Simulation summary

| Formula | Case | Theory | Remark | Result |
|---|---|---|---|---|
| pristine m-HfO$_2$($\bar{1}$11) | ordered monolayer of the carboxylic acid C12H24O3 (R-COOH → RCOO* + H*, R = 11-hydroxyundecyl, H* on a surface anion), areal density 4.58 nm⁻², 2-molecule supercell | optB88-vdW on rev-vdW-DF2 geometries | this kind of calculation missed its lab check; such changes were mostly too negative | change in work function on coating (the step in the vacuum level, with no band bending) -0.50 eV |
| bare Cu(100) surface | ordered monolayer of the carboxylic acid C13H26O2 (R-COOH → RCOO* + ½ H2, R = dodecyl), areal density 3.94 nm⁻², 1-molecule supercell | r2SCAN+rVV10 on rev-vdW-DF2 geometries | this kind of calculation missed its lab check; such changes were mostly too negative | change in work function on coating -0.94 eV |
| clean anatase TiO$_2$(101) surface | ordered monolayer of the phosphonic acid C12H11O3P (R-PO(OH)2 → RPO3H* + H*, R = biphenyl-4-yl, H* on a surface anion), areal density 3.45 nm⁻², 2-molecule supercell | r2SCAN+rVV10 on rev-vdW-DF2 geometries | this kind of calculation missed its lab check; such changes were mostly too negative | change in work function on coating (the step in the vacuum level, with no band bending) -1.60 eV |
| bare Ru(0001) surface | ordered monolayer of the amine C12H27N (R-NH2 → RNH2*, R = dodecyl), areal density 5.29 nm⁻², 1-molecule supercell | optB88-vdW on rev-vdW-DF2 geometries | this kind of calculation missed its lab check; such changes were mostly too negative; noisy by about 0.05 eV | change in work function on coating -3.18 eV |
| bare W(110) surface | ordered monolayer of the thiol C6H5F9S (R-SH → RS* + ½ H2, R = 1H,1H,2H,2H-perfluorohexyl), areal density 2.36 nm⁻², 1-molecule supercell | optB88-vdW on rev-vdW-DF2 geometries | this kind of calculation missed its lab check; such changes were mostly too negative; noisy by about 0.05 eV | change in work function on coating -1.03 eV |
| hydroxyl-terminated α-Al$_2$O$_3$(0001) (bridging OH, 15.3 nm⁻²) | ordered monolayer of the silanetriol C6H8O3Si (O-H* + R-Si(OH)3 → O-Si(OH)2R* + H2O, R = phenyl), areal density 5.11 nm⁻², 2-molecule supercell | rev-vdW-DF2 | this kind of calculation missed its lab check; such changes were mostly too negative; the silanes aren't cross-linked | change in work function on coating (the step in the vacuum level, with no band bending) 1.14 eV |
| pristine m-WO$_3$(001) | ordered monolayer of the thiol C18H38S (R-SH → RS* + H*, R = octadecyl, H* on a surface anion), areal density 1.84 nm⁻², 1-molecule supercell | rev-vdW-DF2 | this kind of calculation missed its lab check; such changes were mostly too negative; protons moved, so the layer isn't quite the equation's product | change in work function on coating (the step in the vacuum level, with no band bending) -1.20 eV |